compound	symmetry	functional	remark	m_e* [m₀]
rhombohedral InAl4P3As2	R3m	PBEsol	-	0.34
BaS2O6	R3	rVV10	-	1.16
CaP2O6	C2/m	LDA	-	0.52
monoclinic K5CuO4	C2/m	PBEsol+U+D3(BJ)	doubtful	7.04
tetragonal KTlH2Cl4	I422	LDA	-	0.51
orthorhombic CdZn4Te5	Imm2	r²SCAN	-	0.11
monoclinic Si2SeS3	P2_1	LDA	-	0.49
tetragonal Cs2SrMnI5Br	I4mm	HSEsol	-	0.28
rhombohedral RbRhSe2	R-3m	PBEsol	-	0.26
triclinic Ag2AlGaS3Te	P1	PBEsol	-	0.15
tetragonal Ga4Ge2TeSe	I-4	PBEsol+D3	doubtful: the gap is so narrow that the bands may be inverted	0.02
SrMgZn2H7F	Amm2	mBEEF	-	0.40
Be3Zn5S5Se3	P3m1	PBEsol	-	0.21
orthorhombic HgZn4S3Te2	Imm2	r²SCAN	-	0.12
RbNaS	F-43m	r²SCAN	-	0.34
GaAl2BAs4	Amm2	PBEsol	-	0.17
monoclinic Rb2AuAgTe2	C2/m	r2SCAN+D4	-	0.38
monoclinic BeMgCd2TeSe3	Cm	PBEsol	-	0.14
triclinic ZnGaAlSeTe3	P1	r2SCAN+SOC	-	0.42
rhombohedral HgZn4SSe4	R3m	GAM	doubtful: the gap is so narrow that the bands may be inverted	0.06
rhombohedral In4AlP3As2	R3m	r²SCAN	-	0.07
trigonal BaSrS2O8	P-3m1	r2SCAN+D3(BJ)-ATM	-	0.68
tetragonal In2TeS4	I4/m	r²SCAN	-	0.32
rhombohedral TlGeI3	R-3	HSE06	doubtful	0.73
hexagonal CsCdSb	P6_3/mmc	rSCAN	-	0.03
monoclinic LuInNb2O8	Cm	AM05	-	1.42
CdHgZnSe3	Cc	vdW-DF-C09	doubtful: the gap is so narrow that the bands may be inverted	0.03
cubic Be4IrGa	F-43m	PBEsol	doubtful: the gap is so narrow that the bands may be inverted	0.13
rhombohedral BeHgMg2S4	R3m	LDA	-	0.21
Be2PAt	I-42d	TASK	-	0.36
HfTeCl2	R3m	rev-vdW-DF2	-	0.81
rhombohedral CdZn3S2Se2	R3m	HSE06	-	0.16